r2SCAN+rVV10 gives rhombohedral tin monotelluride [R3̄m] (biaxially strained by +0.75% in the (0001) plane) a min. optical phonon freq. at Γ (imag. as negative) of 51.25 1/cm.
DFT (r2SCAN) gives vacancy-ordered double perovskite Rb2PtCl6 [Fm-3m] a min. optical phonon freq. at Γ (imag. as negative) of 52.23 1/cm.
HSE06+D3 predicts that monoclinic gallium oxychloride [P2₁/m] (remark: doubtful: it relaxed to a cell whose proportions differ from the given one's by over 8%) has a min. optical phonon freq. at Γ (imag. as negative) of 57.91 1/cm.
hybrid DFT (HSE06) gives rock-salt yttrium mononitride (biaxially strained by +1.5% in the (001) plane) a min. optical phonon freq. at Γ (imag. as negative) of 150.6 1/cm.
DFT-PBEsol gives rhombohedral Ga₃In₄Sb₃As₄ [R3m] a min. optical phonon freq. at Γ (imag. as negative) of 22.77 1/cm.
hybrid DFT (HSE06) predicts that W2Ta3 [C2/m] (on the lattice of Nb2Ta3) has a min. optical phonon freq. at Γ (imag. as negative) of 94.50 1/cm.
DFT (LDA) predicts that SnO [P63mc] has a min. optical phonon freq. at Γ (imag. as negative) of 37.72 1/cm.
DFT-PBEsol gives Pb3S2BrCl [Cm] a min. optical phonon freq. at Γ (imag. as negative) of 43.03 1/cm.
DFT (r2SCAN) gives orthorhombic Al₃TaNi₂ [Cmmm] (cell parameters taken from Ti₂TaAl₃) a min. optical phonon freq. at Γ (imag. as negative) of 41.23 1/cm.
Stillinger-Weber (force field) gives rhombohedral Zn₃Cd₄S₅Te₂ [R3m] (biaxially strained by +1% in the (0001) plane) a min. optical phonon freq. at Γ (imag. as negative) of 29.89 1/cm.
hybrid DFT (HSE06) predicts that orthorhombic PtTa [Pmma] (-1% strain applied along the [001] axis) has a min. optical phonon freq. at Γ (imag. as negative) of 49.92 1/cm.
r2SCAN+D4 predicts that orthorhombic Zn₂SrO₃ [Immm] has a min. optical phonon freq. at Γ (imag. as negative) of 95.88 1/cm, an average high-frequency dielectric constant of 4.139 and a polarization-averaged long-wavelength refractive index of 2.034.
r2SCAN+D3(BJ) gives SiCl4 [I-42m] a min. optical phonon freq. at Γ (imag. as negative) of 58.09 1/cm.
PET-MAD-S 1.6 (machine-learned potential) predicts that monoclinic K₃RbN₄F₂ [Cm] (5 GPa) has a min. optical phonon freq. at Γ (imag. as negative) of 86.50 1/cm.
DFT (r2SCAN) predicts that hexagonal AlTa₂ [P6₃/mmc] has a min. optical phonon freq. at Γ (imag. as negative) of 33.31 1/cm.
PET-OMat-S (machine-learned potential) predicts that tetragonal ZnCo₂V [P4/mmm] has a min. optical phonon freq. at Γ (imag. as negative) of 168.3 1/cm.